First-principles data

## scandium dioxide (P-1, #2), under uniaxial strain of +3% in the [001] direction, other dimensions fixed
HSE03 results
density of states within about 0.2 eV of the Fermi energy: 0.153 states/eV per atom
E(ε) − E(0): 6.689 meV atom⁻¹
longitudinal stress in uniaxial tension (+) or compression (−): 6.226 GPa

## Mg5CdO6 (P2/m, #10)
GGA-PBEsol results
mean atomic volume: 10.0 Å3/atom

## B3As2Sb (I-4m2, #119), applied [001]–[110] shear of +4.5%
PET-OMAD-S (machine-learned potential) results
E(ε) − E(0): 10.28 meV atom⁻¹
shearing stress: 4.929 GPa

## Si5C (Cm)
PET-OMat-S (machine-learned potential) results
mean atomic volume: 16.9 Å3/atom

## K2TiNbO6 (Fm-3m, #225)
HSE results
remark: doubtful: it includes the strain energy of another functional's geometry
ΔH_f: -2.42 eV atom⁻¹

## IrCo2Al2Ga (I4/mmm, #139)
HSE03 results
magnetic moment per atom: 0.25 Bohr magnetons per atom

## NaCl2F (P4/mmm, #123)
LAK results
ΔH_f: -1.51 eV atom⁻¹

## Sc2InGaN4 (C2/m)
GGA-PBEsol results
remark: without LO-TO splitting
highest-frequency Γ mode without LO–TO splitting: 622 1/cm

## Y2HfO5 (C2/c)
r²SCAN results
volumetric mass density: 6.418 g/cm3
average nearest-neighbor distance ⟨d_NN⟩: 2.108 Å
a-axis length: 11.78 Å
cell parameter along the b axis: 5.483 Å
unit cell dimension c: 7.630 Å
angle β between the conventional lattice vectors a and c: 113.6 °

## NbRh3 (Pm-3m, #221), biaxially strained by -3% in the (111) plane
GGA-PBEsol results
density of states within about 0.2 eV of the Fermi energy: 0.523 states/eV per atom
mean magnitude of the group velocity on the Fermi surface: 5.558 10⁵ m/s
E(ε) − E(0): 54.94 meV atom⁻¹
average in-plane stress (tensile positive): -22.18 GPa

## HfSi3C4 (P-4m2, #115), with the lattice vectors of TiSi3C4
DD-RSH-CAM results
computed VBM–CBM gap: 1.40 eV

## YMoPb (P4/nmm, #129)
LDA results
computed VBM–CBM gap: 0.00 eV

## Na2LaBiTeS3 (Pm, #6), under uniaxial strain of -0.5% in the [001] direction
MACE-MPA-0+D3(BJ) (machine-learned potential) results
E(ε) − E(0): 0.112 meV atom⁻¹
longitudinal stress in uniaxial tension (+) or compression (−): -0.276 GPa

## Cd2SiGePSbAs2 (P1, #1)
GGA-PBEsol results
G_Hill: 29.45 GPa
VRH-averaged elastic modulus E: 76.32 GPa
highest Gamma-point phonon wavenumber of the calculated cell: 433.8 1/cm
formation energy referenced to the C2 phases of Cd2Si2PSbAs2 and Cd2Ge2PSbAs2: -0.237 meV atom⁻¹
Voigt-Reuss-Hill Poisson ratio ν_VRH: 0.296
polycrystalline longitudinal elastic wave velocity v_l: 4.405 km s⁻¹

## Li2SnPbSe3 (Cm, #8)
PET-OMAD-S (machine-learned potential) results
highest Gamma-point phonon wavenumber of the calculated cell: 381.8 1/cm
formation energy referenced to the C2/m phases of Li2Sn2Se3 and Li2Pb2Se3: -0.580 meV atom⁻¹

## Zr3TaNi2 (Fmm2)
HSEsol results
mean atomic volume: 16.9 Å3/atom

## YMn2Ge2 (I4/mmm)
HSE results
mean atomic volume: 19.0 Å3/atom

## SrAgZn (Imm2, #44)
SCAN results
remark: doubtful: it includes the strain energy of another functional's geometry
ΔH_f: -0.29 eV atom⁻¹

## Hf3S2Se3Te (P3m1, #156)
r2SCAN+D3(BJ) results
mean atomic volume: 25.1 Å3/atom

## Sn2CAs4 (Aea2, #41)
LAK results
remark: doubtful: it includes the strain energy of another functional's geometry
ΔH_f: 0.45 eV atom⁻¹

## Ca5OSe4 (I-4m2, #119)
LDA results
electron effective mass m*: 1.07 m_e

## MgSnCl6 (R-3, #148)
PET-MAD-S 1.6 (machine-learned potential) results
bulk modulus: 31 GPa

## ZnSiN2 (R-3m), at 4 GPa
GGA-PBEsol results
frequency of the lowest Γ-point optical mode (negative values denote imaginary frequencies): 105.3 1/cm
mean phonon thermal conductivity κ_ph at a temperature of 300 K: 14.90 W/m-K
lattice thermal conductivity perpendicular to the c axis at room temperature: 18.83 W/m-K
mean κ_lat of the monoisotopic crystal at room temperature: 15.32 W/m-K

## Pb3CdS4 (Pmmm, #47)
SevenNet-l3i5 (machine-learned potential) results
mean atomic volume: 25.5 Å3/atom